Calculated properties

optB86b-vdW gives a 5-layer stack of BN in Ab Bc Ab Ba Cb stacking (sites labeled bottom to top, uppercase for anions and lowercase for cations) (remark: not checked against measurements) an interlayer gap d between layers 1 and 2 from the bottom, measured between facing atomic planes of 3.258 angstrom, an interlayer gap d between layers 2 and 3 from the bottom, measured between facing atomic planes of 3.247 angstrom, an interlayer gap d between layers 3 and 4 from the bottom, measured between facing atomic planes of 3.263 angstrom and an interlayer gap d between layers 4 and 5 from the bottom, measured between facing atomic planes of 3.260 angstrom.
r2SCAN+rVV10 predicts that a 5-layer stack of WS2 in AbA BaB CbC BaB AbA stacking (sites lettered from the bottom, anions in capitals) has an interlayer gap d between layers 1 and 2 from the bottom, measured between facing atomic planes of 3.135 angstrom, an interlayer gap d between layers 2 and 3 from the bottom, measured between facing atomic planes of 3.118 angstrom, an interlayer gap d between layers 3 and 4 from the bottom, measured between facing atomic planes of 3.118 angstrom and an interlayer gap d between layers 4 and 5 from the bottom, measured between facing atomic planes of 3.135 angstrom.